First-principles data

Q: What does r2SCAN+rVV10 give for Zn$_{2}$(BO$_{3}$)(OH) (P2$_{1}$)?
A: The elastic shear modulus is 22 GPa and the modulus of elasticity in tension is 55 GPa.

Q: What does r2SCAN give for titanium monotelluride (P6$_{3}$/mmc)?
A: The elastic shear modulus is 44 GPa and the modulus of elasticity in tension is 107 GPa.

Q: What does r2SCAN give for CsSrP (P4/nmm)?
A: The elastic shear modulus is 9 GPa and the modulus of elasticity in tension is 24 GPa.

Q: What does r2SCAN+rVV10 give for LaIr2As2 (P4/nmm)?
A: The elastic shear modulus is 69 GPa and the modulus of elasticity in tension is 182 GPa.